Computed values

- α-cristobalite SiO2(101) surface with 4.9 single silanol groups per nm², C atom (in C2H9N2Si; bonded to 3 H and Si; one of 2 alike) of the adsorbed product of the step O-SiMe2(NMe2)* + N2H4 → O-SiMe2(NHNH2)* + HNMe2 (earlier: SiMe2(NMe2)2 binds at O-H and loses NMe2 as HNMe2), surface coverage 0.61 nm⁻²: HSE06 ΔSCF on r2SCAN+rVV10 geometries (remark: not checked against measurements; the product may have lower forms) C 1s binding energy shift relative to C bonded to 3 H and one Si in gas-phase SiMe2(NMe2)2 0.50 eV